First-principles data

PET-MAD-S 1.6 (machine-learned potential) run on B3NPAs [P3m1] (remark: without LO-TO splitting) finished: highest zone-center phonon = 1012 cm⁻¹
PET-OMAD-S (machine-learned potential) run on CuPt-ordered InGaAs2 [R3m], -1% biaxial strain in the (0001) plane (remark: without LO-TO splitting) finished: highest zone-center phonon = 243 cm⁻¹
PET-OMat-S (machine-learned potential) run on TaRuCo2 [P4/mmm] (remark: without LO-TO splitting) finished: highest zone-center phonon = 233 cm⁻¹